## cubic ScHfCo₂(110) slab (#225), 6.7 Å thick layer
PBE results
mean distance to the closest neighbouring atom: 2.618 Å
film thickness (nucleus to nucleus): 4.659 Å
minimum nearest-neighbour distance: 2.533 Å

## trigonal NbVN₂(11-20) slab (#156), 9.2 Å thick layer
PBEsol results
mean distance to the closest neighbouring atom: 1.885 Å
film thickness (nucleus to nucleus): 7.847 Å
minimum nearest-neighbour distance: 1.817 Å